## Sn$_2$ZrHfS$_8$ in #11, (2,2) superlattice
r2SCAN+D3(BJ) results
strong-absorption edge at α = 10 × 10⁴ cm⁻¹: 2.049 eV
optical reflectivity at a wavelength of 589 nm: 29.23 %
real part of the complex refractive index at 589 nm: 3.269
optical extinction coefficient at a wavelength of 589 nm: 0.503
real part of the complex refractive index at 193 nm: 2.569
optical extinction coefficient at a wavelength of 193 nm: 2.154

## ScAgS$_2$ in #122
DFT-HSE06 results
strong-absorption edge at α = 10 × 10⁴ cm⁻¹: 3.683 eV
optical reflectivity at a wavelength of 589 nm: 16.95 %
real part of the complex refractive index at 589 nm: 2.400
optical extinction coefficient at a wavelength of 589 nm: 0.000
real part of the complex refractive index at 193 nm: 1.739
optical extinction coefficient at a wavelength of 193 nm: 1.384

## NaKTe in #129
DFT-r2SCAN results
strong-absorption edge at α = 10 × 10⁴ cm⁻¹: 3.706 eV
optical reflectivity at a wavelength of 589 nm: 14.19 %
real part of the complex refractive index at 589 nm: 2.208
optical extinction coefficient at a wavelength of 589 nm: 0.000
real part of the complex refractive index at 193 nm: 1.207
optical extinction coefficient at a wavelength of 193 nm: 1.620

## CsRbC2N2 in Pc, 2 + 2 superlattice
DD-PBE0 results
strong-absorption edge at α = 10 × 10⁴ cm⁻¹: 9.733 eV
optical reflectivity at a wavelength of 589 nm: 3.991 %
real part of the complex refractive index at 589 nm: 1.499
optical extinction coefficient at a wavelength of 589 nm: 0.000
real part of the complex refractive index at 193 nm: 1.593
optical extinction coefficient at a wavelength of 193 nm: 0.000

## La$_4$Se$_3$S$_3$ in #6, (1,1) superlattice
GW (G0W0@r2SCAN) results
strong-absorption edge at α = 10 × 10⁴ cm⁻¹: 3.156 eV
optical reflectivity at a wavelength of 589 nm: 24.41 %
real part of the complex refractive index at 589 nm: 2.953
optical extinction coefficient at a wavelength of 589 nm: 0.028
real part of the complex refractive index at 193 nm: 2.438
optical extinction coefficient at a wavelength of 193 nm: 2.093

## Zn$_2$C in #225
DFT (LDA) results
strong-absorption edge at α = 10 × 10⁴ cm⁻¹: 1.598 eV
optical reflectivity at a wavelength of 589 nm: 40.78 %
real part of the complex refractive index at 589 nm: 4.232
optical extinction coefficient at a wavelength of 589 nm: 1.100
real part of the complex refractive index at 193 nm: 2.188
optical extinction coefficient at a wavelength of 193 nm: 3.103

## Al$_2$SeSCl$_2$ in #6
mTASK results
strong-absorption edge at α = 10 × 10⁴ cm⁻¹: 6.740 eV
optical reflectivity at a wavelength of 589 nm: 8.087 %
real part of the complex refractive index at 589 nm: 1.795
optical extinction coefficient at a wavelength of 589 nm: 0.000
real part of the complex refractive index at 193 nm: 2.309
optical extinction coefficient at a wavelength of 193 nm: 0.088

## SnGeSe$_4$ in #17, (2,2) superlattice
DD-PBE0 results
strong-absorption edge at α = 10 × 10⁴ cm⁻¹: 2.783 eV
optical reflectivity at a wavelength of 589 nm: 23.64 %
real part of the complex refractive index at 589 nm: 2.893
optical extinction coefficient at a wavelength of 589 nm: 0.000
real part of the complex refractive index at 193 nm: 1.923
optical extinction coefficient at a wavelength of 193 nm: 1.712